First-principles data

Within DD-PBE0, the molecular O2 interstitial defect in a-InGaZnO4 (adjacent to a void, where the 0 charge state is a spin-triplet O2 molecule with one O coordinated to In at 2.63 Å and the other to no cation) (remark: a learned potential made the glass; not checked against measurements, and a related check on crystals missed; one site in one model) is found to have a trap depth E_c − E_t (0/2−) of 0.73 eV, a trap depth E_c − E_t (0/1−) of 0.59 eV and a trap depth E_c − E_t (1−/2−) of 0.87 eV. Cl hopping between interstitial positions in wurtzite GaN (path: the lowest for long-range travel within one plane, charge -1) was studied in HSE06 (remark: not checked against measurements), where its migration barrier E_m equals 1.20 eV. the reaction of adsorbed cyclo[C(CH2CH2)CH(O)CHCHCHCH] with adsorbed O to adsorbed cyclo[C(CH2CH)CH(O)CHCHCHCH] and OH on Ru(10-11) was studied in harmonic transition-state theory on rev-vdW-DF2 (remark: this method missed its lab check on barriers), where its log10 of the forward rate constant in s⁻¹ at 200 °C, per site at unit coverages equals 0.7, its log10 of the forward rate constant in s⁻¹ at 300 °C, per site at unit coverages equals 2.9, its log10 of the forward rate constant in s⁻¹ at 400 °C, per site at unit coverages equals 4.4 and its log10 of the reverse rate coefficient in s⁻¹ per surface site at 300 °C, for unit coverages of the reacting species equals 4.5. Within LAK on r2SCAN geometries, an O atom (bonded to 2 Ga and 2 Zn; 2.90 Å from the defect) at an O vacancy holding one H (charge +1; as H on metal; the missing O was bonded to 3 In and 1 Ga; nearest metals Ga at 1.8 Å, In at 2.4 Å, In at 2.5 Å, In at 2.5 Å and Ga at 3.6 Å) in In-Ga-Zn oxide (amorphous, 2:1:2 metal atomic ratio) (remark: such values missed their lab check; a learned potential made the glass) is found to have a ¹⁷O NMR quadrupolar coupling parameter C_Q of 2.41 MHz. Within CCSD(T)//ωB97X-D3(BJ), gaseous MoH(CO)2 (name: dicarbonylhydridomolybdenum) (remark: not checked against measurements; a ground state's spin is unsure) is found to have an IE_ad of 7.51 eV, an adiabatic electron affinity of 1.71 eV and an E(neutral) − E(anion) at the anion's equilibrium geometry of 2.73 eV. a 5-atom antimony nucleus on clean TiN(111) (Ti-terminated) (adsorbed without reacting with the surface) was studied in RPBE (remark: the same calculation in r2SCAN+rVV10 missed its lab check; a larger cell may hold a lower, longer shape; the slab's magnetism may be an artefact; the heaped form may be barely stable, or a saddle), where its energy of the heaped or upright form less the flat-lying form equals 4.49 eV. a free-standing (001) film of 7 cation layers cut from tetragonal (P42/nmc) ZrO2 (indexed on a 3.6 × 3.6 × 5.2 Å cell, bare) was studied in HSE06 on r2SCAN+rVV10 geometries (remark: not checked against measurements; the k-mesh can miss a band edge), where its energy from the valence band maximum to the vacuum level (average of both surfaces) equals 8.32 eV, its electron affinity χ (two-surface average) equals 3.33 eV and its calculated E_g (counting any surface states) equals 5.00 eV. Within r2SCAN, a W dopant on a Hf site in ordered Hf0.5Zr0.5O2 in Pc, no. 7 (atomically ordered alloy, global-minimum geometry for each charge state q) (remark: not checked against measurements) is found to have an Ω_rel for q = +1 with E_F at the valence-band maximum of -4.1 Å³ and a relaxation volume at charge +1, Fermi level at the bottom of the conduction band of -2.1 Å³. A Br dopant on an O site in wurtzite ZnO (growth conditions chosen to minimise the dopant's formation energy, chemical potentials of -1.57 eV (Br) and -3.28 eV (O) referenced to the elements) was studied in r2SCAN with HSE06 band edges + a hydrogenic model with r2SCAN's band mass (remark: not converged with the cell's size; not checked against measurements), where its defect formation energy of the 0 charge state for E_F at the valence band edge equals 1.25 eV. the gas-phase dissociative ionization e⁻ + IrCp(CO)(PH3) → IrCp(CO) + PH3⁺ + 2 e⁻ was studied in ωB97M-V//ωB97X-D3(BJ) (remark: not checked against measurements; a ground state's spin is unsure), where its reaction threshold energy from thermochemistry at 0 K equals 12.27 eV. Within ωB97M-V//ωB97X-D3(BJ), the gas-phase dissociation In(tBu)3 → In(tBu)2 + tBu (remark: not checked against measurements) is found to have a bond dissociation energy at 0 K of 2.11 eV. Interstitial Si in IrSi in Pnma was studied in PBEsol + transition-state theory with r2SCAN vibrations (remark: the same calculation in r2SCAN missed its lab check on diffusion in compounds; the perfect crystal would probably distort at 0 K; a lower path may exist; the crystal distorts easily, so it may depend on the cell), where its log10 D_d ∥ a (defect diffusivity in cm²/s, T = 300 °C) equals -11.7. rutile TiO2 ((101) film at -1% biaxial strain, space group P21/c, the ideal rutile cell's axes) was studied in PBEsol (remark: the same calculation in PBEsol on the r2SCAN+rVV10 structure missed its lab check), where its a-axis high-frequency permittivity ε_∞ equals 7.44, its clamped-ion permittivity along the b axis equals 7.40 and its cc component of the high-frequency dielectric tensor ε_∞ equals 8.79. Within RPBE ΔSCF on r2SCAN+rVV10 geometries, a surface Ir atom (bonded to H and 9 Ir, and to As of the adsorbate; 0.1 Å above the adsorbate-free surface's top heavy atom; one of 2 alike) beside reacted AsH3 (split into As (on Ir) and 3 × H (on Ir)) on bare Ir(111) (coverage 0.98 per nm²) (remark: its lab check passed, but had no case like this; other products may be lower) is found to have an Ir 4f7/2 binding energy (referenced to the Fermi level, calibrated to one measured line) of 60.51 eV and a binding energy offset of the iridium 4f7/2 photoemission peak from the substrate's own peak of -0.30 eV. Within rev-vdW-DF2//r2SCAN+rVV10, a full inhibitor layer of bis(dimethylamino)dimethylsilane (bound by SiMe2(NMe2)2 + H* → SiC4H12N* + C2H7N) on disordered RuO2/Ru(0001) with 3.8 OH nm⁻², a stand-in for ruthenium's native oxide (A = 1.57 nm², θ = 1.9 molecules nm⁻²) (remark: r2SCAN+rVV10 missed its lab check on layers' densities and losses; its electronic state is in doubt; one patch of a glass that a learned potential made) is found to have a mean ΔE_r per molecule of -1.04 eV and an adsorption reaction energy of the weakest-bound molecule in the layer (negative = exothermic) of -0.98 eV. An O atom (bonded to O and 3 Mg of the surface) of adsorbed atomic O on fluorinated MgO(111), with 13.1 bridging F per nm² (coverage 1.09 per nm²) was studied in r2SCAN ΔSCF on r2SCAN+rVV10 geometries (remark: its lab check passed, but had no case like this; a bond of the surface opens), where its oxygen 1s ionisation energy referred to the adsorbate-free surface's vacuum level after calibration against a single measured line equals 538.69 eV, its binding energy offset of the oxygen 1s photoemission peak from the substrate's own peak equals 2.00 eV, its O 1s core-level shift excluding final-state screening, relative to the same line of the substrate equals 1.72 eV and its O 1s core-level shift from the substrate line (final-state part only) equals 0.28 eV. Within PBE0-D3(BJ), gaseous PdI is found to have a Pd-I bond length (central atom to ligand) of 2.519 Å, a q(Pd) of the central atom, IAO of 0.39 e and a QTAIM charge on the central Pd of 0.32 e. the second transition state in the aqueous cleavage of the Si-C bond of Si(OH)3-CH(SiH3)2 (a cluster model of SiC or SiCO) by acid hydrolysis with H3O⁺ (3 further explicit waters, etchant at 1 mol/L, dissociative path; at this point: Si-C breaks) was studied in ωB97M-V/SMD//B3LYP-D4, where its Wiberg bond order (WBO) of the silicon–carbon bond to the leaving group equals 0.16, its IAO-derived charge of the silicon center equals 1.96 e and its IAO partial charge of the leaving carbon atom equals -1.12 e. Within DD-PBE0 on HSE06 geometries, a C dopant on a N site in wurtzite AlN in P6_3mc, no. 186 (charge 0, spin 1/2, about Cs symmetry, nucleus: N with 4 Al at 1.89 to 1.92 Å, 3.08 Å from the atom with the most spin) is found to have an a_iso(¹⁴N) of 7.48 MHz, a ¹⁴N dipolar HFCC A_dip (A∥ = A_iso + 2A_dip) of 3.37 MHz, a C_Q(¹⁴N) of 0.46 MHz and a ∫(ρ↑ − ρ↓) dV over the atom's Voronoi cell of 0.062 electrons. adsorbed SiF2N(CH3)2 on Si-terminated NiSi2(111) was studied in rev-vdW-DF2, where its q_ads (Bader) equals -0.46 e, its ΔΦ upon adsorption (1 adsorbate per 1.15 nm²) equals -0.46 eV and its highest harmonic vibrational frequency of the adsorbate equals 3052 1/cm. Within ωB97M-V/C-PCM//B3LYP-D4, the aqueous cleavage of the Ge-O bond of Ge(OGeH3)(OH)2-OGeH3 (a cluster model of GeO2) by H2O2 (keeping its O-O bond) (3 further explicit waters, etchant at 1 mol/L, associative path) (remark: this method missed its lab check; a lower path may exist) is found to have an overall free-energy barrier ΔG‡ (25 °C, largest climb from the reactants or any earlier minimum) of 79.8 kJ mol⁻¹ and a base-10 logarithm of the per-bond Eyring rate in s⁻¹ at 25 °C and an etchant concentration of 1 mol L⁻¹ of -1.2. nitrogen loss from adsorbed CH2C(CH)N (CH2C(CH)N* → CH2CCH* + N*) on the Ni/Si-terminated NiSi(010) slab with bulk axes b < a < c was studied in harmonic transition-state theory on optB88-vdW//rev-vdW-DF2 (remark: the same calculation in rev-vdW-DF2 missed its lab check on barriers), where its log10(k_f/s⁻¹) at 200 °C equals -0.1, its log10(k_f/s⁻¹) at 300 °C equals 2.3, its log10(k_f/s⁻¹) at 400 °C equals 4.0 and its log10 of the reverse rate coefficient in s⁻¹ per surface site at 300 °C, for unit coverages of the reacting species equals -5.9. Within RPBE, Sc at the Σ11 (113)[1-10] symmetric tilt grain boundary in fcc Cu (1.18 solute atoms per nm²) (remark: the same calculation in r2SCAN missed its lab check) is found to have a segregation energy at the most favorable segregation site, referenced to the lowest-energy bulk Cu site (negative means segregation is favorable) of -0.30 eV. a shorted capacitor of wurtzite Al0.67Sc0.33N (0001) between Pt(111) electrodes (8 cation planes thick, ordered alloy with zigzag chains of the rarer cation, fcc Pt strained to fit the film, abrupt single-domain model, with 1/3 N added for each outermost cation at its top interface, polarized toward the top interface) was studied in r2SCAN+rVV10 (remark: not checked against measurements), where its normal component of the zero-field polarization for the geometry of the film's central layers, measured from the centrosymmetric layered hexagonal structure equals 107.3 μC/cm², its D (mid-film) equals 108.3 μC/cm², its out-of-plane strain ε_33 at the film's midplane (reference: bulk at the same in-plane lattice) equals 0.1 % and its average out-of-plane polar cation–anion displacement in the bulk equals 0.50 Å.